Computed values

rev-vdW-DF2 gives nitrogen interstitial in the subsurface region of TaSi₂(101̄2) (Si-terminated) (5 N adatoms per cell (4.9 nm⁻²), the most weakly bound one moved to its preferred subsurface site no deeper than 2.15 Å while the rest remain adsorbed) a height of N relative to the top atomic plane of the clean surface of -0.79 Å, a distance between N and the closest Si atom of 1.82 Å, a distance between N and the closest Ta atom of 2.01 Å, a r(N···N) to the closest other N in the layer of 2.70 Å and an AIM atomic charge q_N of -1.90 e. HISS gives Sn on Si's site next to interstitial C in diamond cubic Si in Fd-3m (net spin 1 μB at charge +1 and 0 μB at charge 0) (remark: such barriers missed their lab check, and real ones can be far lower) a classical barrier for electron capture at charge state +1 (configuration-coordinate diagram) of 1.19 eV, an E_b (Marcus), electron capture, q = +1 of 1.15 eV, a classical hole-capture energy barrier from the crossing of the configuration-coordinate curves, initial charge 0 of 0.33 eV and an E_b (Marcus), hole capture, q = 0 of 0.25 eV. DFT-PBEsol gives the band of the antisymmetric C-H stretch of CH3 bonded to Si (6 modes per cell) at the reacting site after the step Hf-O-H* + SiMe3(NMe2) → Hf-O-SiMe3* + HNMe2 (earlier: HfCl4 binds at O-H and loses Cl as HCl, then H2O replaces the grafted group's Cl with OH, releasing HCl (three times)) on α-cristobalite SiO₂(101) surface with 4.9 single silanol groups per nm² (1.6 nm² surface cell) (remark: such values missed their lab check in r2SCAN+rVV10; another conformer than in r2SCAN+rVV10; the product may have lower forms) an ω_harm (intensity-weighted mean) of 3038 1/cm. r2SCAN+rVV10 gives a substitutional hafnium impurity at the cadmium site in ordered Mg₀.₇₅Cd₀.₂₅Te in P4̄3m, no. 215 (alloy with ordered site occupancies) (remark: the spin is unsure) a number of unpaired spins in charge state +2 of 0.0, a number of unpaired spins in charge state +1 of 1, a number of unpaired spins in charge state 0 of 2, a Hf local moment for q = +1 (PAW sphere) of 0.64 μB and a Hf local moment for q = 0 (PAW sphere) of 1.15 μB. DFT-r2SCAN gives an interstitial H atom near the interface of Al₀.₂₅Ga₀.₇₅As strained in-plane to GaAs(001) (2.8 Å into the Al0.25Ga0.75As from interface 1, bonded to 1 As + 1 Ga at charge +1, bonded to 1 Al at charge -1) (remark: one site in one model; its depth differs with its charge; the same calculation in HSE06 missed its lab check) an effective U for charge state 0 of -0.95 eV. rev-vdW-DF2 predicts that an ordered monolayer of the carboxylic acid C7H5F9O2 (R-COOH → RCOO* + H*, R = 1H,1H,2H,2H-perfluorohexyl, H* on a surface anion) on clean anatase TiO₂(101) surface (areal density 3.45 nm⁻², 2-molecule supercell) has a total number of gauche linkages in the tails of 0 per cell, an average number of bonds between adsorbate and surface, N_b of 1.5 per molecule and a mean bond length between adsorbate O and surface Ti of 2.04 Å. DLPNO-CCSD(T)/CBS//B3LYP-D4 plus ωB97M-V/SMD solvation gives Si-Si bond cleavage in Si(OH)₃-SiH₂OH (a cluster model of silicon) by F⁻ in aqueous solution (extra explicit waters: 3, etchant: 1 M, mechanism: associative) (remark: this method missed its lab check) a relative free energy ΔG of the adduct IM1 at 25 °C (separated reactants taken as zero) of 23.0 kJ mol⁻¹ and a free energy of the third activated complex (H transfer) relative to the sum of the individual reactant free energies at 25 °C of 37.5 kJ mol⁻¹. DFT (LDA) gives cubic zinc-blende Al₀.₆₇Sc₀.₃₃N with 4.17% of the cations substituted by Zn and 4.17% by Si (σ = 0, single SQS configuration, Al₂₈Sc₁₆Si₂Zn₂N₄₈) (remark: not checked against measurements) a ΔE vs. wurtzite (B4) of 90.0 meV per formula unit. DFT-HSE06 predicts that a gallium–titanium defect pair (Ga_Si–Ti_Si) in 4H-SiC (4H polytype, charge 0, spin 1/2, on the hexagonal site of Si and the quasi-cubic site of Si, about Cs symmetry, nucleus: Ti with 4 C at 1.97 to 2.01 Å, part of the defect, 3.7 Å from the atom with the most spin) (remark: transition-metal guests' couplings missed their lab check; probably depends on the cell's size) has a ⁴⁷Ti principal hyperfine coupling constant (smallest in magnitude) of 0.11 MHz, a ⁴⁷Ti principal hyperfine coupling constant (intermediate in magnitude) of 0.30 MHz, a ⁴⁷Ti hyperfine matrix eigenvalue with the largest absolute value of 0.40 MHz and an a_iso^core(⁴⁷Ti) of -0.06 MHz. PBEsol on HSE06 geometries predicts that interstitial H (charge +1; 5.8 Å into the amorphous InGaZnO4 from the interface; nearest its centre are H at 0.0 Å, O at 1.0 Å and O at 1.8 Å) in a stack of a-HfO₂ on a-InGaZnO₄ (remark: atoms' shifts narrowly missed their lab check; one small model of the interface) has a change in initial-state O 1s binding energy caused by the defect at one atom 3.3 Å from its centre of 0.38 eV, a change in initial-state Ga 2p binding energy caused by the defect at one atom 3.4 Å from its centre of 0.18 eV, a change in initial-state O 1s binding energy caused by the defect at one atom 3.4 Å from its centre of 0.18 eV and a change in initial-state O 1s binding energy caused by the defect at one atom 3.7 Å from its centre of 0.33 eV. r2SCAN+rVV10 gives a C atom (in C8H13Pt; bonded to 3 H and Pt; one of 2 alike) of the adsorbed product of the step Pt(MeCp)Me3 → Pt(MeCp)Me2* + Me* on bare Cu(111) (coverage 1.14 per nm²) (remark: the product may have lower forms) a shortest C–H bond of 1.09 Å, a longest C–H bond length of 1.10 Å, a bonded C–Pt distance of 2.08 Å and a z − z(top heavy atom of the adsorbate-free surface) of 2.8 Å. rev-vdW-DF2//r2SCAN+rVV10 predicts that the reaction Cu(CO)* + Cl* → Cu vacancy + CuCl(CO)(g) at a top Cu atom (originally bonded to 3 Cl) on CuCl(110) (1.60 nm² cell) (remark: not checked against measurements; the whole slab distorted, so it may not be the real surface) has a desorption energy of the etching product of 1.39 eV. r2SCAN+rVV10 with HSE06 band edges predicts that a substitutional rhodium impurity at the germanium site in ordered GeSe₀.₇₅S₀.₂₅ in P1̄, no. 2 (ordered alloy, Wyckoff position 2i, coordination 1 S + 2 Se, d_avg = 2.53 Å, Δμ = 0 relative to the pure elements) (remark: a lower state may be missing; not checked against measurements) has a defect formation energy at mid-gap of 0.44 eV and a most stable charge state with the Fermi level at midgap of 0.00 e. ωB97M-V/SMD//B3LYP-D4 gives the aqueous cleavage of the Ti-N bond of Ti(OOH)(OH)2-NHTi(OH)3 (a cluster model of titanium nitride in peroxide) by HF with H3O⁺ (3 further explicit waters, etchant at 1 mol/L, its parts already together, a path on which the metal first binds the new group) (remark: this method missed its lab check; includes the metal's uptake of water; the metal may hold too few waters; forms with a further bridge, which can be much lower, were left out) a ΔG of the reactant complex vs. separated reactants (25 °C) of -60.2 kJ mol⁻¹, a Gibbs energy of activation Δ‡G for TS1 measured from the isolated reactants (formation of the Ti-F bond, 25 °C) of -29.8 kJ mol⁻¹, a ΔG(INT) relative to isolated reactants (bond unbroken, new metal-bound group other than H₂O, T = 25 °C) of -93.1 kJ mol⁻¹, a ΔG(isolated reactants → transition state 2) for cleavage of the Ti–N bond at 25 °C of -61.2 kJ mol⁻¹ and a Gibbs free energy change from the separated reactants to the product complex at 25 °C of -176.3 kJ mol⁻¹. PBE0-D3(BJ)/SMD//B3LYP-D4 predicts that aqueous In-O scission with the HF/H₃O⁺ pair as the etchant (In(OH)₂(H₂O)-OIn(OH)₂(H₂O) cluster for In₂O₃) (pathway with the new ligand coordinating to the metal first, 3 additional explicit waters, preformed etchant complex at 1 mol/L) (remark: this method missed its lab check; the change with temperature is unreliable; a structure keeps a stray imaginary mode; the metal has fewer neighbors than in many solids, so may react far more easily than its film; the metal may hold too few waters; ωB97M-V's barriers on metals are below measured ones; forms with a further bridge, which can be much lower, were left out) has a log10 of the Eyring rate constant per bond (s⁻¹) at 80 °C and 1 M preassociated etchant of 6.9. DFT-PBEsol gives TaC (tantalum carbide) in Fm3̄m, no. 225 ([110] tensile deformation with full transverse and shear relaxation) (remark: past the first instability in r2SCAN) a true axial stress σ_t under 25% tensile strain of 59.1 GPa, a true axial stress σ_t under 27.5% tensile strain of 60.9 GPa, a true axial stress σ_t under 30% tensile strain of 63.1 GPa, a true axial stress σ_t under 32.5% tensile strain of 64.7 GPa, a true axial stress σ_t under 35% tensile strain of 65.5 GPa and a true axial stress σ_t under 37.5% tensile strain of 65.7 GPa. r2SCAN on r2SCAN+rVV10 geometries predicts that the reaction Hf-N + HCl → Hf-Cl + H-N of one molecule with one Hf-N bond in Hf₂Si₂O₅N₂ in non-crystalline form (3-bond average, typical sites) (remark: the same calculation in r2SCAN+rVV10 missed its lab check on reaction energies; a learned potential made the glass; the search is unsure in glasses with a metal; many such bonds gave no path; at some sites the attacked bond doesn't fully break; at some sites it includes a lasting rearrangement of the glass) has an overall reaction energy from the free gas molecule and guest-free glass to the product (negative if downhill) of 0.92 eV. r2SCAN+rVV10//rev-vdW-DF2 gives the surface reaction *HCl → *Cl + *H on the Ir(111) surface already carrying 7.8 chlorine atoms per nm² (supercell area of 1.03 nm²) (remark: the same calculation in rev-vdW-DF2 missed its lab check on clean surfaces' barriers; the search may have missed a lower arrangement of the layer) an activation barrier relative to the adsorbed reactant of 0.60 eV, an E_a,rev (from separately adsorbed products) of 0.64 eV and a transition-state energy relative to the gas-phase reactant of 0.35 eV. ωB97M-V/SMD//B3LYP-D4 gives the aqueous cleavage of the Ge-H bond of GeH3-H by water (helped by H3PO4) (3 further explicit waters, etchant at 1 mol/L, direct path with no adduct) (remark: this method missed its lab check) a ΔG of the reactant complex vs. separated reactants (25 °C) of 31.2 kJ mol⁻¹, a free energy change at 25 °C from the separate reactants to the transition state for Ge-O bond making, Ge-H bond breaking and 2 H transfers of 160.1 kJ mol⁻¹ and a Gibbs free energy change from the separated reactants to the product complex at 25 °C of 21.0 kJ mol⁻¹. DFT-r2SCAN predicts that interstitial oxygen in a stack of amorphous Ta₂O₅ sandwiched between TiN(001) electrodes with 5.2 more O atoms per nm² (8.7 Å off the electrode's outermost plane at interface 1, located in a-Ta₂O₅, 8.6×10¹³ per cm²) (remark: one site in one model) has a charge state q(E_F = E_F,electrode) of -2 e, a defect-induced gain in Bader electrons of the electrode of -0.49, a Bader charge on O of -1.30 e and an O–Ta bond length, the shortest bond of the O atom of 2.060 Å. TASK gives the N-decorated V_O near the interface between the (001) face of monoclinic HfO₂ and amorphous SiO₂ (0.6 angstroms inside the SiO₂ (amorphous) from interface 1) (remark: one site in one model; a metastable level in HSE06; the defect moves or rebonds away from this site; includes a wider rearrangement of the stack; the same calculation in HSE06 missed its lab check) a CTL (+1/0) relative to the m-HfO₂ VBM of 2.36 eV. DFT-r2SCAN gives a Ga atom (bonded to 4 O; 3.52 Å from the defect) at an O vacancy holding one H (charge -1; as H on metal; the missing O was bonded to 2 In and 2 Zn; nearest metals Zn at 1.7 Å, Zn at 2.0 Å, In at 2.3 Å, In at 2.4 Å and Ga at 3.5 Å) in amorphous In-Ga-Zn oxide (In:Ga:Zn = 5:1:3) (remark: not checked against measurements; a learned potential made the glass; it may ionize in a larger cell; metals trap two of the electrons, and in HSE06 such forms are almost never as stable as charge +1; without the cell's charged background, about 0.2 eV higher per unit of positive charge; with the core hole its sign may differ) a Ga 1s XPS binding energy shift (initial-state approximation) referenced to the mean of all Ga sites in the defect-free film of 0.40 eV and an initial-state gallium 1s core-electron binding energy minus that of the same atom without the defect of 0.20 eV. DD-RSH-CAM gives a substitutional cerium impurity at the scandium site in cubic Sc₂O₃ in Ia3̄, no. 206 (Wyckoff 8a site, 6-fold coordinated by O, mean neighbour distance 2.12 Å) (remark: not checked against measurements) a PL FWHM (300 K, hole capture, initial charge 0) of 0.78 eV. PBEsol on r2SCAN geometries gives migration of the indium interstitial in RhSi (rhodium silicide) in Pnma, no. 62 (lattice parameters b < a < c) (remark: not checked against measurements) a diffusion barrier along [010] of 2.13 eV, a migration barrier in all three dimensions of 2.20 eV and a formation energy of the highest transition state for In migration, referenced to bulk In of 5.99 eV. HSE06 on r2SCAN geometries predicts that an O atom (bonded to 4 In at 2.07 to 2.30 Å) in amorphous In-Ga-Zn-O (In:Ga:Zn = 3:2:1) (melt-quench model no. 6, without defects) (remark: such values missed their lab check; a learned potential made the glass) has a ¹⁷O quadrupole coupling constant (C_Q) of -1.72 MHz. r2SCAN ΔSCF on HSE06+D3(BJ) geometries predicts that an O atom (bonded to 3 Hf at 1.98 to 2.18 Å; 5.1 Å from the defect's centre; 3.3 Å into the amorphous HfO2 from the interface) at a Se vacancy with added 2 F (charge -1; spin moment 1 μB; 1.3 Å into the monolayer WSe2 from the interface) in a stack of amorphous HfO2 on monolayer WSe2 (remark: atoms' shifts narrowly missed their lab check; one small model of the interface; the mean of any spin-split line) has an O 1s core-level shift relative to the same atom in the defect-free structure of -0.66 eV. DFT-HSE06 gives a scandium–copper defect pair (Sc_Hf–Cuᵢ) in monoclinic HfO₂ (total spin moment of 1 μB in the +1 charge state and 0 μB in the 0 charge state) (remark: such barriers missed their lab check, and real ones can be far lower) a classical barrier for electron capture at charge state +1 (configuration-coordinate diagram) of 0.90 eV and an E_b (Marcus), electron capture, q = +1 of 0.29 eV. CCSD(T)//ωB97X-D3(BJ) predicts that the gas-phase dissociative electron attachment e⁻ + Ta(NMe2)2 → Ta(NMe2) + NMe2⁻ (remark: not checked against measurements) has a thermochemical onset at 0 K of 3.51 eV. DD-PBE0 on HSE06 geometries predicts that a substitutional rhodium impurity at the silicon site in β-Si₃N₄ (charge -1, spin 1, about C1 symmetry, nucleus: N with 2 Si at 1.67 to 1.68 Å and 1 Rh at 1.91 Å, 1.91 Å from the atom with the most spin) has a ¹⁴N isotropic hyperfine coupling constant of 7.74 MHz, a dipolar hyperfine coupling T of ¹⁴N (A∥ = A_iso + 2T) of -2.49 MHz, a ¹⁴N nuclear quadrupole coupling constant of -1.74 MHz and a spin density integrated over the atom's Voronoi cell of 0.190 electrons. DFT-r2SCAN predicts that W segregant at the N-terminated Ir(111)/TiN(111) coincidence interface (A = 1.02 nm² per solute, coincidence lattice of 16:13 surface meshes, azimuthal rotation 13.9°, TiN strained by 0.8% and 0.8%) (remark: this method missed its lab check; an idealized interface, with no sites tried inside the TiN) has a solute-induced change in the work of separation per solute atom in the Rice-Wang model, solute on the TiN side after fracture (negative = embrittling) of 1.60 eV and a change in Griffith work of interfacial separation due to the solute, per unit area, solute on the TiN free surface after cleavage of 0.25 J m-2. dielectric-dependent r2SCAN hybrid on r2SCAN geometries gives Te-site S at the 30° Zn-core Shockley partial in ZnTe (zinc telluride) in F4̄3m, no. 216 (Burgers vector 1/6⟨112⟩, line along ⟨110⟩, glide plane (111), core structure: glide set, unreconstructed, one defect per 17.3 Å of line) (remark: the same calculation in r2SCAN missed its lab check in Si) a binding energy to the dislocation in charge state 0 (positive = attractive) of 0.21 eV. DFT-PBEsol gives the band of the Ru-O stretch of O bonded to Hf and three Ru (3 modes per cell) at the reacting site after the step Hf(NMe2)4 → Hf(NMe2)3* + NMe2* on Ru(0001) with hcp-site O at one-quarter-monolayer coverage in a (2×2) arrangement (1.0 nm² surface cell) (remark: such values missed their lab check in r2SCAN+rVV10; the product may have lower forms) an ω_harm (intensity-weighted mean) of 483 1/cm.